tetragonal Gd<sub>2</sub>Mo<sub>3</sub>O<sub>12</sub> | DFT (r2SCAN) (remark: the magnetic order is undecided) | largest local moment: 6.86 Bohr magnetons | saturation magnetization: 0.00 T | energy of the lowest non-ferromagnetic order relative to the ferromagnetic state: 0.0 meV per magnetic atom